* paratellurite (tellurium dioxide), (1 0 1) surface plane, 8.1 Å thick: LDA electron affinity 4.01 eV
* tetragonal strontium lanthanum ruthenium germanide (SrLaRu2Ge2) (space group P4mm), neutral Ru on the La site (Ru_{La}), supercell size: 24 atoms: v2-sregTM density of states within about 0.4 eV of the Fermi level 0.755 states/eV per atom